Compound; Symmetry; Case; Functional; Binding energy relative to the Fermi level [eV]; Core-level shift [eV]; Core-level shift in the initial-state approximation [eV]; Core-level shift due to final-state effects [eV]
312 MAX phase Ti3GeC2; -; Ti 2p, reference: titanium, in space group 194; r²SCAN; 454.22; 0.42; 0.12; 0.29
YCu2Ge2; I4/mmm; Cu 2p, reference: copper, in space group 225; r²SCAN; 933.45; 0.75; 0.73; 0.02
NaCl-type MnN; -; Mn 2p, reference: ferromagnetic MnP, in space group 62; r²SCAN; 639.50; 0.80; 0.38; 0.42
α-Ta5Si3; I4/mcm; Si 2p, reference: silicon, in space group 227; r²SCAN; 98.79; 0.00; 0.16; -0.15